At the HLE17 level, HfCa5BaO8 [Immm] (remark: doubtful) shows a directionally averaged hole effective mass (harmonic mean) of 1.252 m_0.